Calculations on InAl$_4$Sb$_5$ in Imm2, no. 44 with evGW0@r2SCAN yield an E$_{onset}$ (α = 10 μm⁻¹) of 2.452 eV, a 589 nm reflectivity of 35.75 %, a 589 nm refractive index of 3.969, an optical constant k at λ = 589 nm of 0.134, a 193 nm refractive index of 0.911 and an optical constant k at λ = 193 nm of 2.407.
With r²SCAN, we obtain for Hf substituting for Zr in LiZrPdAl in F-43m (1 in 8) a substitutional energy of 0.16 eV.
Calculations on a (100) slab of RuIr$_2$Co in I4/mmm, no. 139 (7.5 Å thick layer) with r²SCAN yield a magnetic moment per atom of 0.88 μB per atom.
Calculations on a substitutional Ga impurity at the Si site in CuInSiSe$_4$ in I$\bar{4}$, no. 82 (substitution level 1/5) with SevenNet-0 (machine-learned potential) yield a substitutional energy of -0.21 eV.
With LDA, we obtain for a (001) slab of AgInSn$_3$ in C2/m, no. 12 (17.4 Å thick layer) a calculated band-gap energy of 0.00 eV.
With HSE06, we obtain for the (100) surface of LaPdSn2 in Cmcm (4.5 Å film) a calculated band-gap energy of 0.00 eV.
With r²SCAN, we obtain for a (001) slab of Mg$_8$Rh$_2$Au in C2/m, no. 12 (6.2 Å thick layer) a mean NN distance of 2.650 Å, a film thickness (nucleus to nucleus) of 5.082 Å and a shortest nearest-neighbor distance of 2.548 Å.
With PBEsol, we obtain for a (110) slab of MgLaAgIn in F$\bar{4}$3m, no. 216 (7.7 Å thick layer) a work function of 3.54 eV.
Calculations on a (10$\bar{1}$0) slab of V$_5$Cr in P6$_3$/mmc, no. 194 (12.8 Å thick layer) with HSE06 (remark: doubtful: it includes the strain energy of another functional's geometry) yield a γ$_{surf}$ of 2.89 J/m².
With HISS, we obtain for NbRhNi2 in P4/mmm a mean atomic volume of 12.6 Å³/atom.
Calculations on a neutral Ga-on-Al antisite in PdGa$_4$Al in I4/mcm, no. 140 (24-atom cell, chemical potentials of the pure elements) with PBEsol yield an energy of formation of 0.19 eV.
With MS2, we obtain for Hf$_2$Ge in I4/mcm, no. 140 a density of electronic states g(E) within roughly 0.4 eV on either side of the Fermi level of 0.435 states/eV per atom.
With HSE06, we obtain for the (110) surface of Zr2CoNiSb2 in I-42d (4.3 Å film) a density of electronic states g(E) within roughly 0.2 eV on either side of the Fermi level of 1.171 states/eV per atom.
Calculations on a neutral Ga interstitial in Ga4AlP3Sb2 in Cm (30-atom cell) with r2SCAN+D3(BJ)+SOC yield a calculated largest eigenvalue gap in the neighborhood of the Fermi level of 0.955 eV and a calculated HOMO-LUMO gap of 0.000 eV.
With LDA, we obtain for AlSiO$_3$ in P$\bar{3}$1m, no. 162 a formation energy of -3.02 eV per atom.
With r²SCAN, we obtain for AgAuC$_2$N$_2$S$_2$ in Cc, no. 9 a calculated band-gap energy of 2.61 eV.